Calculations on an O atom (bonded to 2 In and 1 Ga; 3.18 Å from the defect) at interstitial H (charge +1; as a hydroxyl; nearest metals Ga at 2.4 Å, Ga at 2.5 Å, In at 2.7 Å, Ga at 2.8 Å and In at 3.5 Å) in amorphous InGaZnO4 of low density (5.53 g/cm³) with LAK on r2SCAN geometries (remark: such values missed their lab check; a learned potential made the glass) yield a ¹⁷O NMR quadrupolar coupling parameter C_Q of 4.12 MHz.